When ZnEt2 adsorbed on a free monolayer of MoS2, with one top S in 16 missing (0.72 intact molecules per nm²) is calculated with r²SCAN+rVV10, the surface distortion energy is 0.00 eV, the adsorbate strain energy (distortion/interaction analysis) is 0.02 eV, the E_int between the deformed adsorbate and surface is -0.63 eV and the ΔE_c,nl on adsorption (nonlocal dispersion term) is -0.41 eV. We ran PBE0-D3(BJ)//ωB97X-D3(BJ) on the gas-phase dissociation ZrCl(NMe2)2 → Zr(NMe2)2 + Cl (remark: not checked against measurements; a ground state's spin is unsure) and found that its bond dissociation energy (BDE) at 0 K is 5.45 eV. When the gas-phase dissociative electron attachment e⁻ + Si(O)H → SiH⁻ + O is calculated with ωB97M-V//ωB97X-D3(BJ) (remark: not checked against measurements), the thermodynamic energy threshold E_thr at 0 K is 4.84 eV. We ran RPBE + transition-state theory with r²SCAN vibrations on the Mo adatom on Mo/Si-terminated A15 Mo3Si(100) (ideal cut, lowest-energy termination) (remark: the same calculation in r2SCAN missed its lab check on pure metals' adatoms) and found that its log₁₀ defect diffusivity (cm²/s) at 300 °C along the slower of two perpendicular in-plane axes is -16.6, its log₁₀(δD_s in cm³/s) at 100 °C (slower of two orthogonal surface directions, stoichiometric crystal) is -48.3, its log₁₀(δD_s in cm³/s) at 300 °C (slower of two orthogonal surface directions, stoichiometric crystal) is -34.8 and its log₁₀(δD_s in cm³/s) at 400 °C (slower of two orthogonal surface directions, stoichiometric crystal) is -31.1. We ran LAK on r²SCAN geometries on a Ga atom (bonded to 4 O; 2.51 Å from the defect) at an O vacancy holding one H (charge +1; as H on metal; the missing O was bonded to 2 Ga and 2 Zn; nearest metals Ga at 1.8 Å, Zn at 2.0 Å, Ga at 2.5 Å, Zn at 2.7 Å and Zn at 2.9 Å) in amorphous Ga-Zn oxide (Ga:Zn = 1:1) (remark: such values missed their lab check; a learned potential made the glass) and found that its ⁷¹Ga quadrupolar coupling constant C_Q is 16.5 MHz. We ran RPBE//rev-vdW-DF2 on the reaction Ni(Me-amd)2* + H* → Ni(Me-amd)* + HMe-amd* on Ni-terminated δ-Ni2Si(100) (axes b < a < c) (HMe-amd: N,N'-dimethylacetamidine, Me-amd: N,N'-dimethylacetamidinate) (remark: this method puts whole depositions too far uphill) and found that its reaction energy with each species adsorbed separately is -0.63 eV. We ran r²SCAN + harmonic transition-state theory on P_i migration in copper dialuminide (space group I4/mcm) (fastest direction: [001], at 1 bar PH3 and 1 bar H2, dilute limit, compound formation neglected) (remark: not checked against measurements) and found that its log10 permeability in atoms/(m·s) at 100 °C is 2.7, its log10 permeability in atoms/(m·s) at 400 °C is 11.8 and its log10 permeability in atoms/(m·s) at 800 °C is 16.2. We ran rev-vdW-DF2 on CH2CNH on the (111) surface of rhodium and found that its change in zero-point energy upon adsorption is 0.07 eV, its Bader charge on the adsorbate (net) is -0.36 e, its ΔΦ upon adsorption (1 adsorbate per 1.01 nm²) is -0.66 eV and its upper end of the adsorbate's harmonic vibrational spectrum is 3332 cm⁻¹. We ran DD-RSH-CAM on an iridium substitutional on carbon (IrC) in 4H-carborundum (space group P6_3mc) (site 2a, first coordination shell 4 × Si, average site–Si distance 1.89 Å) (remark: spin-orbit coupling matters here, and is left out; less sure for a partly filled d or f shell) and found that its (+1/-1) level relative to the valence band maximum is 2.69 eV and its (+1/-1) level's depth below the conduction band minimum is 0.65 eV. We ran r2SCAN on ruthenium monoaluminide (space group Pm-3m) (under uniaxial strain perpendicular to (110), in-plane lattice parameters fixed) (remark: run without spin, though a magnetic state lies lower at the highest stress) and found that its ΔV/V_0 at 1.2% tensile strain is 1.2 %, its ΔV/V_0 at 3% tensile strain is 3.0 %, its ΔV/V_0 at 6% tensile strain is 6.0 %, its ΔV/V_0 at 9% tensile strain is 9.0 %, its ΔV/V_0 at 12% tensile strain is 12.0 % and its ΔV/V_0 at 15% tensile strain is 15.0 %. We ran transition-state theory on RPBE//r²SCAN+rVV10 on the reaction N-H* + AlCl3 → N-AlCl2* + HCl (first ligand exchange) on α-cristobalite SiO2(101) with 4.9 NH2 per nm² (1.63 nm² cell) (remark: r2SCAN+rVV10 missed its lab check on barriers; a higher saddle may lie on the way; the products lie above the transition state; the surface is metastable, as it has a lower form) and found that its log10 k (s⁻¹) for barrier crossing from the adsorbed state, 100 °C is -5.6, its log10 k (s⁻¹) for barrier crossing from the adsorbed state, 200 °C is -1.9, its log10 k (s⁻¹) for barrier crossing from the adsorbed state, 300 °C is 0.5 and its log10 k (s⁻¹) for barrier crossing from the adsorbed state, 400 °C is 2.1. We ran r2SCAN on an O atom (bonded to 1 Ga and 2 Zn; 3.00 Å from the defect) at interstitial H (charge -1; as H on metal; nearest metals Ga at 1.6 Å, In at 2.3 Å, Zn at 2.7 Å, Ga at 3.0 Å and Ga at 3.0 Å) in low-density amorphous structure of InGaZnO4 at 4.75 grams per cubic centimetre (remark: not checked against measurements; a learned potential made the glass; usually not the lowest form at this charge; includes a lasting rearrangement of the glass; without the cell's charged background, about 0.2 eV higher per unit of positive charge; with the core hole its sign may differ) and found that its initial-state chemical shift of the O 1s binding energy from its mean in the defect-free film is -0.49 eV and its initial-state ΔBE(O 1s) vs. the same atom without the defect is -0.30 eV.